First-principles data

bare (0001) face of beta-Si3N4, surface N atom (bonded to 2 Si, and to Si of the adsorbate; 0.2 Å below the adsorbate-free surface's top heavy atom) beside intact adsorbed SiH2(NEt2)2, coverage 0.67 × 10¹⁴ cm⁻²
functional: r2SCAN ΔSCF on r2SCAN+rVV10 geometries
remark: its lab check passed, but had no case like this; the surface is metastable, as it has a lower form; partly dissociated, with a bond stretched by over 18%; at best metastable, as a reacted form is lower
N 1s BE (vs. E_vac of the adsorbate-free surface, one-point calibration to experiment): 403.12 eV
nitrogen 1s core-electron binding energy shift (ΔCEBE) from the same level in the substrate: 0.49 eV
initial-state contribution to the N 1s core-level shift relative to the substrate peak: 0.47 eV
final-state contribution to the N 1s core-level shift relative to the substrate peak: 0.02 eV

hydroxylated m-HfO2(-111) termination (per nm²: 2.3 terminal OH, 2.3 μ-OH, 2.3 H2O), N atom (in C9H17N2Zr; bonded to 2 C and Zr; N-C 1.44 Å, N-Zr 2.08 Å) of the adsorbed product of the step O-H* + ZrCp(NMe2)3 → O-Zr(C5H5)(NMe2)2* + HNMe2, coverage 0.76 × 10¹⁴ cm⁻²
functional: PBEsol ΔSCF on r2SCAN+rVV10 geometries
remark: its lab check passed, but had no case like this; the product may have lower forms
N 1s BE (vs. E_vac of the adsorbate-free surface, one-point calibration to experiment): 402.48 eV